First-principles data

cubic diamond (C), Ge–H complex (Ge_C–H_i), net magnetization 1 μB (q = 0), 0 μB (q = -1), metastable geometry for q = 0
functional: HISS + one-dimensional multiphonon theory with HSE06 coupling
remark: the pair isn't bound at some charges; other routes probably dominate; such values missed their lab check badly, and real capture can be far faster
direct multiphonon capture cross-section at 300 K (electron capture at charge 0): 1.4e-24 cm²

Cu9 Mg2 Y1 (P6_3/mmc, hexagonal), crystal structure from r2SCAN
functional: r²SCAN + Boltzmann transport with a constant mean free path
remark: not checked against measurements
transverse orbital magnetoresistance Δρ/ρ (averaged over three axes, with field times mean free path at 100 T nm): 11 %
transverse orbital magnetoresistance Δρ/ρ (averaged over three axes, with field times mean free path at 1000 T nm): 180 %
longitudinal orbital magnetoresistance Δρ/ρ (averaged over three axes, with field times mean free path at 100 T nm): 5.3 %
longitudinal orbital magnetoresistance Δρ/ρ (averaged over three axes, with field times mean free path at 1000 T nm): 58 %

beta-Ga2O3 (C2/m), Cl on O's site next to Li on Ga's site, charge 0, spin 1/2, on the Ga site with 4 O at a mean 1.84 Å and the O site with 3 Ga at a mean 1.91 Å, about C1 symmetry, nucleus: Ga with 6 O at 1.92 to 2.08 Å, 2.0 Å from the atom with the most spin
functional: PBEsol on HSE06 geometries
remark: the isotropic part lacks core polarization
isotropic ⁶⁹Ga hyperfine coupling a: -53.9 MHz
axial ⁶⁹Ga hyperfine coupling b (A∥ = a + 2b): -0.39 MHz

second transition state in the aqueous cleavage of the Si-Si bond of Si(SiH3)3-SiH3 (a cluster model of silicon) by water (helped by NH3), 3 further explicit waters, etchant at 1 mol/L, associative path; at this point: Si-Si breaks
functional: B3LYP-D4/C-PCM
Si-Si distance (bond to the leaving group): 2.929 Å
magnitude of the imaginary frequency: 70 cm-1

amorphous oxide of In and Ga in the atomic ratio 2:1, In atom (neighbours O at 2.07, 2.09, 2.16, 2.23, 2.37 and 2.55 Å; nearest metal Ga at 3.20 Å; 3.06 Å from the defect) at interstitial H (charge +1; as a hydroxyl; nearest metals In at 2.5 Å, In at 2.5 Å, In at 2.8 Å, In at 3.0 Å and In at 3.1 Å)
functional: LAK ΔSCF on r²SCAN geometries
remark: not checked against measurements; a learned potential made the glass; without the cell's charged background, about 0.2 eV higher per unit of positive charge
core-level In 3d binding-energy shift (relative to its element's mean in the defect-free film): 0.37 eV

amorphous In-Ga-Zn oxide (In:Ga:Zn = 5:1:6), O atom (bonded to 1 In, 1 Ga and 2 Zn; to 1 In and 3 Zn without the defect; 3.43 Å from the defect) at an O vacancy (charge 0; the missing O was bonded to 4 Zn; nearest metals Zn at 1.6 Å, Zn at 1.6 Å, Zn at 1.7 Å, Zn at 2.1 Å and Ga at 3.5 Å)
functional: DFT (r2SCAN)
remark: not checked against measurements; a learned potential made the glass; with the core hole its sign may differ
initial-state O 1s binding-energy shift (relative to its element's mean in the defect-free film): -0.46 eV
initial-state O 1s binding-energy shift (relative to the same atom without the defect): 0.16 eV

zinc-blende InP, antisite In on the P sublattice (In_P), μ_tot(q = +4) = 0 μB, μ_tot(q = +3) = 1 μB
functional: hybrid DFT (HSE06)
remark: one charge is never the lowest (negative U); the carrier changes its orbital on the way; such barriers missed their lab check, and real ones can be far lower
Marcus capture barrier (electron capture at charge +4): 0.13 eV
classical capture barrier from the configuration-coordinate curves (hole capture at charge +3): 0.02 eV
Marcus capture barrier (hole capture at charge +3): 0.01 eV

InGaZnO4 (amorphous, surface OH: 6.9 nm⁻²), band of the bend of OH bonded to two Zn (mixed with the twist of SiH2 bonded to two O; torsion of OH bonded to Si; the higher in wavenumber of 2 such; one mode per cell) at the reacting site after the step O-SiH2(NEt2)* + H2O → O-SiH2(OH)* + HNEt2 (earlier: SiH2(NEt2)2 binds at O-H and loses NEt2 as HNEt2), slab model with a cell area of 1.2 nm²
functional: DFT (PBEsol)
remark: such values missed their lab check in r2SCAN+rVV10; one small patch, and a learned potential made the glass; the product may have lower forms
harmonic wavenumber: 812 cm-1

free-standing α-Al2O3(01-12) slab (corundum, R-3c) with 8 cation layers, 2×2 periodicity, unpassivated, La substituted for Al at 1 per 97 Å² cell in cation layer 2 from the surface, orientation indexed to a = 4.8 Å, b = 4.8 Å, c = 13.0 Å
functional: r²SCAN on r²SCAN+rVV10 geometries
remark: not checked against measurements
solution energy (taking up hexagonal La2O3 and giving off corundum): 3.289 eV per La
change on doping in the vacuum-level step (face near the dopants minus far face): 0.17 eV

N3 Nb4 (I4/mmm, tetragonal), Na diffusion via vacancies, at a Nb lattice site with a paired Nb vacancy, rich limits bounded by the pure elements or by spontaneously forming vacancies, no competing compounds included
functional: optB86b-vdW on r²SCAN geometries
remark: the same calculation in r2SCAN missed its lab check; diffusion in real samples may be far faster
activation energy of diffusion with equilibrium vacancies (Nb-rich): 5.50 eV
activation energy of diffusion with equilibrium vacancies (N-rich): 3.49 eV

an N dangling bond (backed by two Ga and one Al) with added F near the interface of Si3N4 on the polar faces of Al0.25Ga0.75N, 1.1 Å into the Al0.25Ga0.75N from interface 2, the N face, (000-1), of Al0.25Ga0.75N against Si3N4
functional: HISS
remark: one site in one model; shallow levels aren't counted; a lower structure may be missing; the passivant doesn't stay bonded at the defect; the defect moves or rebonds away from this site; a nearby site is lower; a lower state of another sort isn't counted; its depth differs with its charge
stable charge with the Fermi level at the VBM of Al0.25Ga0.75N: 0.00 e
stable charge with the Fermi level at the CBM of Al0.25Ga0.75N: -2 e

4H-SiC(000-1):H (1 H per top C), etch step (*Si)3CH + NF2(g) → (*Si)3C• + NHF2(g) (NF2• taking H), lateral cell size: 0.98 nm²
functional: HSE06-D3(BJ)//r²SCAN+rVV10 with a ωB97M-V cluster correction
remark: r2SCAN+rVV10 missed its lab check on barriers; its electronic state is in doubt; on the hexagonally stacked one of this polytype's two terraces; semilocal DFT tends to lower or remove radicals' barriers
activation barrier (from the adsorbed state): 1.01 eV
overall barrier (largest rise from any state to a later one, desorption included): 1.24 eV

Si3N4(0001) (β phase, NH2: 6.0 nm⁻², NH: 6.0 nm⁻²), surface N atom (bonded to 2 Si, and to Hf of the adsorbate; 1.4 Å below the adsorbate-free surface's top heavy atom) beside the adsorbed product of the step Hf-N-H* + TiCl4 → Hf-N-TiCl3* + HCl (earlier: HfCl4 binds at N-H and loses Cl as HCl, then NH3 replaces the grafted group's Cl with NH2, releasing HCl (three times)), surface concentration Γ = 0.67 nm⁻²
functional: PBEsol ΔSCF on r²SCAN+rVV10 geometries
remark: its lab check passed, but had no case like this; the product may have lower forms
core-level N 1s binding energy (from the vacuum level of the adsorbate-free surface, calibrated to one measured line): 399.95 eV
core-level N 1s binding-energy shift (relative to the substrate's own line): -0.60 eV

Al1 Ir1 (Pm-3m, cubic), K diffusion via vacancies, replacing iridium, with an iridium-site vacancy as its partner
functional: PBEsol on r²SCAN geometries
remark: not checked against measurements
solute-vacancy binding energy (positive if they attract): 0.09 eV

hydroxylated (0001) surface of α-Al2O3 at a bridging OH coverage of 15.3 nm⁻², band of the antisymmetric Mo-F stretch of F bonded to Mo (3 modes per cell) at the reacting site before the step O-MoF5* + H2O → O-MoF4(OH)* + HF (earlier: MoF6 binds at O-H and loses F as HF), slab model with a cell area of 1.4 nm²
functional: rev-vdW-DF2
mean length of the stretching bonds: 1.897 Å

Cl/Ru(10-10) with 1.1 Cl atoms nm⁻² adsorbed on the originally clean surface, reaction Cl(g) → Cl(surface), in-plane supercell area: 0.92 nm2
functional: RPBE//r²SCAN+rVV10
remark: r2SCAN+rVV10 missed its lab check; its electronic state is in doubt; r2SCAN+rVV10's magnetism here may be an artefact
mean reaction energy (from zero up to this coverage): -3.51 eV

outward diffusion of C at the N-terminated ε-TaN(10-11) surface, 1.2 C atoms/nm², from its most stable site up to 2.15 Å deep to that on the surface
functional: BEEF-vdW on rescaled rev-vdW-DF2 geometries
remark: not checked against measurements; a host atom moved far off its site; metastable, as a structure with a displaced host atom lies lower
overall barrier (without zero-point energy): 1.16 eV

a C dangling bond (backed by three Si, a C adatom over a second-layer C) near the interface of SiO2 on the polar faces of 4H-SiC, 0.5 Å into the amorphous SiO2 from interface 1, the Si face, (0001), of 4H-SiC against SiO2, total charge 0, reaction: C• + HF → C-F + H
functional: r²SCAN+rVV10
remark: one path at one site in one model; the released atom ends up bonded, not free; an end point may not be fully relaxed; the path dips below its start; not checked against measurements
energy of the initial state relative to the neutral dangling bond alone and HF in the gas: -0.49 eV

polar o-HfO2 with 6.25% of the cations replaced by Ba and 3.12% of the O sites left vacant as compensation, (001) film, biaxial strain ε = -2%, one quasi-random cation arrangement in a Hf30Ba2O62 cell
functional: r²SCAN+rVV10
remark: not checked against measurements
mean static permittivity (at fixed strain): 20.2
static permittivity normal to the film (at fixed strain): 22.7
mean optical permittivity: 4.71
static permittivity along the long axis a (at fixed strain): 18.1
static permittivity along b (at fixed strain): 19.6
static permittivity along the polar axis c (at fixed strain): 22.7

an extra Ni atom in amorphous Y2Si2O7, Fermi level at mid-gap
functional: DD-PBE0 on r²SCAN geometries
remark: not checked against measurements; a learned potential made the glass
most stable charge state: 2 e

amorphous oxide of Ga and Zn in the atomic ratio 1:1, Zn atom (bonded to 4 O at 1.94 to 2.06 Å), melt-quench model no. 6, without defects
functional: r²SCAN with semicore states
remark: such values missed their lab check; a learned potential made the glass
quadrupole coupling C_Q of ⁶⁷Zn: -15.1 MHz

clean Cu(111) surface, C atom (in CH3; bonded to 3 H, and to 3 Cu of the surface) of the adsorbed product of the step AlMe2(OiPr) → AlMe(OiPr)* + Me*, surface concentration Γ = 1.14 nm⁻²
functional: r²SCAN on r²SCAN+rVV10 geometries
remark: the product may have lower forms
Bader charge of C (ground state): -0.36 e
Bader charge of C (with the core hole, counting its charge): -1.22 e
adsorbate's gain of Bader electrons with the core hole (which overstates the charge transfer): 0.65

elementary step CH2C(OH)CHCO* + * → CH2C(O)CHCO* + H* on Pt(111)
functional: rev-vdW-DF2
remark: this method missed its lab check
activation barrier from the adsorbed reactant: 0.61 eV
energy of the transition state relative to the gas-phase reactant: -2.31 eV

a-InGaZnO (In:Ga:Zn = 3:2:1), Ga atom (bonded to 4 O; 2.66 Å from the defect) at interstitial H (charge -1; as a hydroxyl; nearest metals Zn at 2.4 Å, Ga at 2.4 Å, Ga at 2.5 Å, Ga at 2.7 Å and In at 2.9 Å)
functional: HSE06 on r²SCAN geometries
remark: such values missed their lab check; a learned potential made the glass; metals trap two of the electrons, and in HSE06 such forms are almost never as stable as charge +1; includes a lasting rearrangement of the glass
quadrupole coupling C_Q of ⁷¹Ga: 20.5 MHz